Ge5HfN8 in Pm was studied in PET-OMAD-S (machine-learned potential), where its lowest zone-center optical phonon frequency (negative if imaginary) equals 67.83 cm^-1.